Calculated properties

With r²SCAN with a full core hole, we obtain for an O atom (neighbours In at 2.07 Å (which has 5 O), In at 2.14 Å (6 O), In at 2.17 Å (6 O)) in amorphous InGaZnO4 (defect-free, quenched sample 8, 1 eV broadening, energy scale calibrated to ZnO's measured peak) (remark: not checked against measurements; a learned potential made the glass) a peak cross-section of the O K-edge absorption (1st of 2 peaks) of 1.04 Mb and a peak cross-section of the O K-edge absorption (2nd of 2 peaks) of 0.80 Mb.